Task: estimate the HSE06 hybrid DFT result for a neutral Nb-on-Pd antisite defect (NbPd) in PdFe4Nb (No. 216) (24-atom cell, from the pure elements) (remark: doubtful: it includes the strain energy of another functional's geometry).
Answer: ΔE_f 1.22 eV

Q: What does SCAN+rVV10 give for Sn2Co (No. 140)?
A: The N(E) within ~0.4 eV of E_F is 0.487 states/eV per atom.

Q: What does HSE06 hybrid DFT give for Sc2Ba2O5 (No. 46)?
A: The calculated largest energy gap near the Fermi level is 4.207 eV and the calculated ε(lowest unoccupied) − ε(highest occupied) is 4.207 eV.

Q: What does GGA-PBEsol give for the (001) surface of LaPb (I41/amd) (5.5 Å film)?
A: The N(E) within ~0.2 eV of E_F is 1.200 states/eV per atom.

Task: estimate the r²SCAN+SOC result for a (010)-oriented Mo3WNb2 surface (No. 65) (20.2 Å film) (remark: doubtful).
Answer: N(E) within ~0.2 eV of E_F 0.551 states/eV per atom

Q: What does SOGGA give for a (10-10)-oriented C14 Laves phase Na2K surface (19.0 Å film)?
A: The N(E) within ~0.2 eV of E_F is 0.554 states/eV per atom.

Q: What does r2SCAN meta-GGA give for a (100)-oriented Rh2Ca2Sb surface (No. 15) (4.8 Å film)?
A: The N(E) within ~0.2 eV of E_F is 0.551 states/eV per atom.

Q: What does GGA-PBEsol give for a (101)-oriented La4CaN4 surface (No. 87) (8.9 Å film)?
A: The work function is 2.35 eV.

Q: What does HSE12s give for a (10-10)-oriented NiAs-type NbS surface (14.1 Å film)?
A: The work function is 4.11 eV.

Task: estimate the GGA-PBEsol result for a (111)-oriented L12 NiFe3 surface (8.0 Å film).
Answer: surface energy 2.57 J/m2

Q: What does r2SCAN meta-GGA give for a (0001)-oriented Zn6Ti surface (No. 166) (20.7 Å film)?
A: The surface energy is 1.18 J/m2.

Q: What does HSE06+D3(BJ) give for a neutral Ta-on-Nb antisite (site 2 of 2) in TaNb2MoS8 (Cm) (24-atom cell, from the pure elements) (remark: doubtful: it includes the strain energy of another functional's geometry)?
A: The ΔE_f is -0.08 eV.